mTASK predicts that alpha-Mg2C3 (pressure: 3 GPa) has an optical transition energy (median) of 6.074 eV.

SOGGA predicts that Ti4Rh4AsP3 (space group P-43m) has an optical transition energy (median) of 3.414 eV.

mBJ gives GeSiO3 (space group Pm-3m) an optical transition energy (median) of 7.114 eV.

DFT (r2SCAN) predicts that BaAg2SnSe3Te (space group P1, No. 1) (biaxial ε∥ = -1%, (001) plane) has an optical transition energy (median) of 4.459 eV, an E(ε) − E(0) of 1.006 meV/atom and a mean in-plane stress σ∥ (positive = tensile) of -0.482 GPa.

DFT (r2SCAN) gives ordered Ti0.5Zr0.5O2 (space group C2/m, No. 12) (-3% uniaxial strain parallel to [001]) an optical transition energy (median) of 7.382 eV, an E(ε) − E(0) of 6.922 meV/atom and a σ_uniaxial (tensile > 0) of -5.242 GPa.

r²SCAN-L predicts that In2AlPAs2 (space group Pm, No. 6) has an optical transition energy (median) of 4.091 eV.

HSE06+BSE gives N (space group C2221, No. 20) an optical transition energy (median) of 11.61 eV.

DFT (r2SCAN) predicts that BaZn2As2 (space group P-3m1, No. 164) (biaxial ε∥ = +1%, (0001) plane) has an optical transition energy (median) of 3.515 eV, an E(ε) − E(0) of 1.752 meV/atom and a mean in-plane stress σ∥ (positive = tensile) of 1.134 GPa.

DFT (r2SCAN) predicts that CuGaSe2 (space group P42/m, No. 84) has an optical transition energy (median) of 5.771 eV.

DFT-PBEsol gives Sr2SnO4 (space group P42/ncm) (+0.5% uniaxial strain along [001]) an optical transition energy (median) of 8.394 eV, an E(ε) − E(0) of 0.141 meV/atom and a σ_uniaxial (tensile > 0) of 0.747 GPa.

revTPSS predicts that Ga2HfO5 (space group Cmcm, No. 63) has an optical transition energy (median) of 9.462 eV.

r²SCAN+D3(BJ) gives CuPN2 (space group I-42d, No. 122) an optical transition energy (median) of 8.467 eV.

DFT (r2SCAN) gives SrCu2GeSe4 (space group P3221) (on the lattice of SrCu2GeS4) an optical transition energy (median) of 4.801 eV.

DFT (r2SCAN) predicts that Al4SiO4 (space group Cmc21) has an optical transition energy (median) of 6.179 eV.

DFT-PBEsol predicts that Ge (space group P43212, No. 96) has an optical transition energy (median) of 2.001 eV.

DFT (r2SCAN) predicts that Al7N2P5 (space group I-4m2, No. 119) (constrained to the Ga7N2P5 lattice) has an optical transition energy (median) of 5.612 eV.

MS0 gives InGa4AlSb6 (space group Pmm2, No. 25) an optical transition energy (median) of 3.235 eV.

DFT (r2SCAN) predicts that HfGeO4 (space group Cmmm, No. 65) (biaxial ε∥ = -3.6%, (100) plane) has an optical transition energy (median) of 10.90 eV, an E(ε) − E(0) of 54.80 meV/atom and a mean in-plane stress σ∥ (positive = tensile) of -23.80 GPa.

DFT-PBEsol predicts that wurtzite GaAs (space group P63mc, No. 186) (strained +3.6% in shear between [0001] and [1-100]) has an optical transition energy (median) of 3.527 eV, an E(ε) − E(0) of 3.102 meV/atom and a shear stress τ of 1.196 GPa.

HSE06+BSE gives ZnSnSSe (space group P63mc, No. 186) an optical transition energy (median) of 4.349 eV.

HSE06+BSE predicts that BaSrNH (space group P63mc, No. 186) has an optical transition energy (median) of 4.101 eV.

DFT-PBEsol gives MgSiO3 ilmenite (biaxial ε∥ = +3%, (11-20) plane) an optical transition energy (median) of 12.33 eV, an E(ε) − E(0) of 18.09 meV/atom and a mean in-plane stress σ∥ (positive = tensile) of 10.72 GPa.

DSH predicts that PbTiO3 (space group R3c, No. 161) has an optical transition energy (median) of 7.783 eV.

WC gives PbGe2SSe2 (space group Imm2, No. 44) an optical transition energy (median) of 2.429 eV.

SOGGA gives stannite-type Cu2ZnGeS4 (strained +4.5% in shear between [001] and [100]) an optical transition energy (median) of 4.247 eV.

TASK gives GeSe2 (space group P41212) an optical transition energy (median) of 5.612 eV.

DFT (r2SCAN) predicts that Ti4Co3IrP4 (space group P-43m, No. 215) (constrained to the Ti4Co3IrAs4 lattice) has an optical transition energy (median) of 3.345 eV.

DFT (r2SCAN) predicts that LuScCu2O2Se2 (space group P4mm) (-1.5% uniaxial strain along [110]) has an optical transition energy (median) of 5.563 eV, an E(ε) − E(0) of 1.675 meV/atom and a σ_uniaxial (tensile > 0) of -2.234 GPa.

DFT (r2SCAN) predicts that ST12 Si has an optical transition energy (median) of 3.269 eV.

TASK gives CuBSSe (space group Cc) (+1.6% biaxial strain in the (100) plane) an optical transition energy (median) of 6.375 eV.

DFT (r2SCAN) predicts that PbCu2SiTe4 (space group I222, No. 23) has an optical transition energy (median) of 2.826 eV.

DFT (r2SCAN) gives HfZr3O8 (space group I-42m) (+1.5% biaxial strain in the (100) plane, other dimensions held) an optical transition energy (median) of 8.657 eV, an E(ε) − E(0) of 6.373 meV/atom and a mean in-plane stress σ∥ (positive = tensile) of 6.261 GPa.